First-principles data

Formula & Functional & Shortest interatomic distance to Co at the equilibrium adsorption site (lowest in energy) [Å] & zad − z_top(clean) at the lowest-energy site [Å] & Atoms-in-molecules (AIM) charge at the lowest-energy site [e] & abs(ms) of the adatom from Hirshfeld partitioning, lowest-energy adsorption site [μB] & ΔE_hcp-fcc [eV] \\
\hline
single Co adatom on Co(0001) under 1.5% biaxial tensile strain & RPBE & 2.28 & 1.72 & 0.04 & 2.17 & -0.101 \\